Simulation summary

r2SCAN on HSE06 geometries run on HfZrO4 [Pc], Al on Zr's site next to Si on Hf's site, polar orthorhombic phase, Hf and Zr in alternate (001) planes, charge 0, spin 1/2, about C1 symmetry, nucleus: O with 1 Si at 1.86 Å, 1 Hf at 2.10 Å and 1 Zr at 2.25 Å, 2.23 Å from the atom with the most spin (remark: a lower, rearranged state exists; in a test radical the isotropic part was over 25% off the all-electron value) finished: isotropic ¹⁷O HFCC = -59.2 MHz, ¹⁷O anisotropic HFCC A_aniso (A∥ = A_iso + 2A_aniso) = -42.7 MHz
HSE06 hybrid DFT run on monoclinic hafnium(IV) oxide [No. 14], pair made of hafnium-site lanthanum and hafnium-site tungsten, charge -1, spin 1, about C1 symmetry, nucleus: O with 2 Hf at 2.05 to 2.09 Å and 1 W at 2.08 Å, 2.08 Å from the atom with the most spin finished: isotropic ¹⁷O HFCC = 2.39 MHz, ¹⁷O anisotropic HFCC A_aniso (A∥ = A_iso + 2A_aniso) = -2.62 MHz, ¹⁷O NQCC = -3.06 MHz, asymmetry parameter η = 0.49, site spin magnetisation (Voronoi-cell integration) = 0.077 electrons, s-orbital spin population in the atom's PAW sphere = -0.001 electrons
DD-PBE0 on HSE06 geometries run on monoclinic zirconium(IV) oxide, zirconium-site rhodium, charge 0, spin 1/2, about C1 symmetry, nucleus: O with 1 Rh at 1.90 Å and 2 Zr at 2.10 to 2.19 Å, 1.9 Å from the atom with the most spin finished: isotropic ¹⁷O HFCC = -11.0 MHz, ¹⁷O anisotropic HFCC A_aniso (A∥ = A_iso + 2A_aniso) = -23.0 MHz, ¹⁷O NQCC = -5.32 MHz, site spin magnetisation (Voronoi-cell integration) = 0.136 electrons
r2SCAN on HSE06 geometries run on alpha-aluminum(III) oxide, aluminum-site platinum, charge -1, spin 1, about C3 symmetry, nucleus: O with 3 Al at 1.81 to 1.95 Å and 1 Pt at 2.22 Å, 2.22 Å from the atom with the most spin, mean of 3 alike (remark: in a test radical the isotropic part was over 25% off the all-electron value) finished: isotropic ¹⁷O HFCC = -42.1 MHz, ¹⁷O anisotropic HFCC A_aniso (A∥ = A_iso + 2A_aniso) = -9.47 MHz